* α-Al2O3 in R-3c, C on Al's site, charge +3, spin 1, about C1 symmetry, nucleus: Al with 6 O at 1.84 to 2.03 Å, 2.0 Å from the atom with the most spin: HSE ²⁷Al quadrupolar coupling constant 5.37 MHz, η_EFG 0.68, net spin within the atom's Voronoi cell -0.010 electrons, s-orbital spin population in the atom's PAW sphere -0.003 electrons, net p-electron spin within the atom's projector augmented-wave sphere -0.005 electrons, d-projected spin magnetization within the atom's PAW sphere -0.003 electrons